Computed values

ZnO (wurtzite), Mg content 16.7% of cation sites ((0001) thin film, -2% epitaxial strain, one Zn40Mg8O48 SQS supercell, lowest unconstrained path found for ferroelectric switching of 48 f.u.) was studied in r2SCAN+rVV10 (remark: not checked against measurements), where its switching barrier equals 71.9 meV per formula unit.
three-coordinated Si defect (2 × N, 1 × O neighbors) near the interface of Si(001) with Si2N2O (at a depth of 3.4 Å in amorphous Si2N2O from interface 2) was studied in HISS (remark: one site in one model; shallow levels aren't counted), where its stable charge across the gap of Si equals 1 e.
Within r²SCAN, a Zn atom (bonded to 5 O; to 4 O without the defect; 3.57 Å from the defect) at an O vacancy (charge 0; the missing O was bonded to 2 In and 2 Zn; nearest metals Zn at 1.6 Å, In at 1.9 Å, In at 2.2 Å, Zn at 2.4 Å and In at 3.5 Å) in a-In–Ga–Zn–O with cation ratio In:Ga:Zn = 2:1:1 (remark: such values missed their lab check; a learned potential made the glass) is found to have a quadrupole coupling C_Q of ⁶⁷Zn of 13.8 MHz and a field-gradient asymmetry η of 0.87.
S⁺ fragment ion production via e⁻ + ReS3 → ReS2 + S⁺ + 2e⁻ in the gas phase was studied in CCSD(T)//ωB97X-D3(BJ) (remark: not checked against measurements; a large triples correction), where its thermochemical threshold energy at 0 K equals 15.18 eV.
Within HSE06, Fe on the Hf site in ordered Hf0.5Zr0.5O2 (space group Pc, #7) (polar orthorhombic phase, Hf and Zr in alternate (001) planes, charge +2, spin 2, about C1 symmetry, nucleus: O with 1 Fe at 1.83 Å and 2 Zr at 2.14 to 2.22 Å, 1.83 Å from the atom with the most spin) (remark: a lower, rearranged state exists; the ground state is unsure) is found to have an isotropic ¹⁷O hyperfine coupling a of -4.85 MHz, an axial ¹⁷O hyperfine coupling b (A∥ = a + 2b) of 5.18 MHz, a quadrupole coupling eQVzz/h of ¹⁷O of -7.51 MHz, a field-gradient asymmetry η of 0.28, a net spin on the atom (in its Voronoi cell) of 0.010 electrons and a net s spin on the atom (in its PAW sphere) of 0.002 electrons.
Within PBE0-D3(BJ) on r2SCAN+rVV10 geometries, the reaction Si-C + H2O → Si-OH + H-C of one molecule with one Si-C bond in H-free amorphous silicon oxycarbide with 9 at.% C (Si42C10O64 model) (avg. over 3 typical bond sites) (remark: barely checked against measurements; the glass is a bond-switching model; probably about 0.2 eV too low, to judge by coupled cluster on molecules) is found to have a transition-state energy (relative to the free gas and the empty glass) of 2.51 eV and an activation barrier (from the molecule's lowest state beside the bond) of 2.43 eV.
Within HSE06 on r2SCAN geometries, In on Si's site at the C core of the basal 30° Shockley partial in CSi (space group P63mc, #186) (4H polytype, Burgers vector 1/3⟨1-100⟩, line along ⟨11-20⟩, glide plane (0001), core structure: glide set, with its core atoms paired along the line, one defect per 12.3 Å of line) (remark: not checked against measurements) is found to have a most stable charge state (at the core, Fermi level at mid-gap) of -1 e, a most stable charge state (in the bulk, Fermi level at mid-gap) of -1 e, a transition level above the bulk valence band (0/-1, at the core) of 1.03 eV and a transition level above the bulk valence band (0/-1, in the bulk) of 0.37 eV.
An O atom (neighbours Ga at 1.95 Å (which has 4 O), In at 2.15 Å (5 O), In at 2.20 Å (5 O), In at 2.31 Å (5 O)) in amorphous InGaZnO4 (pristine, quenched model 1, 1 eV broadening, energies calibrated against the measured ZnO peak) was studied in r2SCAN with a full core hole (remark: not checked against measurements; a learned potential made the glass), where its peak cross-section of the O K-edge absorption (1st of 3 peaks) equals 1.20 Mb, its peak cross-section of the O K-edge absorption (2nd of 3 peaks) equals 0.59 Mb and its peak cross-section of the O K-edge absorption (3rd of 3 peaks) equals 0.38 Mb.
the gas-phase dissociative ionization e⁻ + Ge(CH2SiMe3)Cl3 → GeCl3⁺ + CH2SiMe3 + 2 e⁻ was studied in B2GP-PLYP-D3(BJ)//ωB97X-D3(BJ) (remark: not checked against measurements), where its thermochemical threshold energy at 0 K equals 11.93 eV.
Within r²SCAN, a Ga atom (bonded to 5 O at 1.86 to 2.16 Å) in a-In–Ga–Zn–O with cation ratio In:Ga:Zn = 1:4:1 (no defects, quench #2) (remark: such values missed their lab check; a learned potential made the glass) is found to have a quadrupole coupling C_Q of ⁷¹Ga of 11.8 MHz and a field-gradient asymmetry η of 0.60.
amorphous indium gallium zinc oxide (In:Ga:Zn = 1:2:1 in atomic ratio) with interstitial hydrogen (independent structural model 5 with 171 atoms) was studied in HSE06 (relaxed in HSE06) (remark: a learned potential made the glass; the activation energy is too high, to judge by measurements; the highest saddle's energy is only estimated), where its long-range migration barrier from the deepest site (charge +1) equals 1.16 eV.
Within PBE0-D3(BJ)//ωB97X-D3(BJ), gaseous TaI4 (name: tantalum tetraiodide) (remark: not checked against measurements; probably a little low, as the bonds to iodine come out too short) is found to have a vertical electron affinity of 2.13 eV and an anion vertical detachment energy of 2.48 eV.
Within HSE06 at r2SCAN's lattice, an O vacancy neighboring the H interstitial in monoclinic O2Zr (defect charge -1, O site with CN = 4, C1 point symmetry) (remark: the structure may be metastable in r2SCAN) is found to have a bond length H-Zr (the shortest at the defect, 72-site cell, one k-point) of 1.991 Å.
Within PBEsol ΔSCF on r2SCAN+rVV10 geometries, a surface Si atom (bonded to 2 Si and Ge, and to O of the adsorbate; 1.0 Å below the adsorbate-free surface's top heavy atom) beside reacted MoO2Cl2 (split into Cl2HMoO (with H from the slab, on Ge) and O (on Si)) on H-terminated Si0.5Ge0.5(100)-(2×1) (one H per dimer atom) (adsorption density 0.82 nm⁻²) (remark: its lab check passed, but had no case like this; one random arrangement of the alloy; other products may be lower) is found to have a core-level Si 2p3/2 binding energy (from the vacuum level of the adsorbate-free surface, calibrated to one measured line) of 104.68 eV and a core-level Si 2p3/2 binding-energy shift (relative to the substrate's own line) of 0.60 eV.
CoCp(CO)2 adsorbed on fluorinated monoclinic HfO2(-111), with 18.3 F per nm² (non-dissociative adsorption, θ = 0.76 nm⁻²) was studied in ωB97M-V//r2SCAN+rVV10 (remark: not checked against measurements; the surface is metastable, as it has a lower form; a bond of the surface opens), where its adsorption energy (negative if bound) equals -0.82 eV.
Within r2SCAN-D4//ωB97X-D3(BJ), electron-impact dissociative attachment of Al(O)H gas forming AlH and O⁻ (remark: not checked against measurements) is found to have a thermochemical threshold energy at 0 K of 3.93 eV.
an isolated pair of neutral Sc and Nb atoms (lowest electronic state found) was studied in scalar-relativistic r2SCAN, where its energy of the next electron configuration found above the lowest (1.2 Å apart) equals 0.15 eV, its energy of the next electron configuration found above the lowest (1.3 Å apart) equals 0.60 eV, its energy of the next electron configuration found above the lowest (1.4 Å apart) equals 0.57 eV, its energy of the next electron configuration found above the lowest (1.5 Å apart) equals 0.56 eV, its energy of the next electron configuration found above the lowest (1.6 Å apart) equals 0.55 eV and its energy of the next electron configuration found above the lowest (1.8 Å apart) equals 0.08 eV.
Within B2GP-PLYP-D3(BJ)//ωB97X-D3(BJ), the gas-phase dissociative ionization e⁻ + GaMe2(NC4H8) → GaMe(NC4H8) + CH3⁺ + 2 e⁻ (ligand: pyrrolidino) (remark: not checked against measurements) is found to have a thermochemical threshold energy at 0 K of 13.00 eV.
Within r2SCAN+rVV10, the ligand transfer O* + Hacac → O-H* + acac*, which hands acac to a top Mg atom (originally bonded to 5 O) on clean (100) surface of MgO (1.41 nm² surface cell) is found to have a zero-point correction to the adsorption energy before reaction of 0 eV and a zero-point correction to the reaction energy (from the separated reactants to the product) of -0.01 eV.
Within ωB97M-V/SMD//B3LYP-D4, the reaction of H3O⁺(aq) with the SiCN model cluster Si(CH2SiH3)(OH)2-NHSiH3 that hydrolyzes the Si–N bond (3 extra explicit H2O, [etchant] = 1 M, associative pathway) (remark: this method missed its lab check; ωB97M-V's Si-N barriers are far below those from measured etch rates) is found to have a Gibbs energy barrier at 25 °C (largest rise from the reactants or any minimum reached first) of 44.9 kJ/mol, a log10 of the Eyring rate per bond in s⁻¹ (25 °C, 1 mol/L of etchant) of 4.9 and a log10 of the second-order Eyring rate constant per bond in L mol⁻¹ s⁻¹ (25 °C, dilute limit) of 4.9.
Within a collision-limit estimate on ωB97M(2)//PBE0-D3(BJ), the gas-phase reaction BH2(vinyl) → BH2 + vinyl (remark: not checked against measurements) is found to have a log10 of an upper bound on the high-pressure rate constant in s⁻¹ (200 °C) of -36.1, a log10 of an upper bound on the high-pressure rate constant in s⁻¹ (300 °C) of -26.6 and a log10 of an upper bound on the high-pressure rate constant in s⁻¹ (400 °C) of -19.8.
Within PBEsol + Kubo-Greenwood, randomly placed Rh vacancies in RhSi (space group Pnma, #62) (3.0 defects per 100 lattice sites, i.e. 6% of the Rh sublattice, static lattice, directionally averaged) (remark: not checked against measurements; the host has few or slow carriers, so it may be off severalfold) is found to have a residual resistivity of 236 μΩ cm and a residual resistivity per defect concentration of 79 μΩ cm per % of sites.
the gas-phase dissociation AlMe2 → AlMe + CH3 was studied in PBE0-D3(BJ)//ωB97X-D3(BJ) (remark: not checked against measurements), where its bond dissociation energy at 0 K equals 1.98 eV.
Within harmonic transition-state theory on r2SCAN+rVV10//rev-vdW-DF2, the reaction of adsorbed PtCl2 with adsorbed H to give adsorbed PtCl and HCl on silicon-terminated PtSi(011) (lattice constants b < a < c) (remark: the same calculation in rev-vdW-DF2 missed its lab check on barriers; the saddle is only one stage's, and another may be higher; DFT didn't follow the whole path) is found to have a log10 of the forward rate constant in s⁻¹ (200 °C, per site at unit coverages) of -5.0, a log10 of the forward rate constant in s⁻¹ (300 °C, per site at unit coverages) of -1.7, a log10 of the forward rate constant in s⁻¹ (400 °C, per site at unit coverages) of 0.6 and a log10 of the backward rate constant in s⁻¹ (300 °C, per site at unit coverages) of 11.2.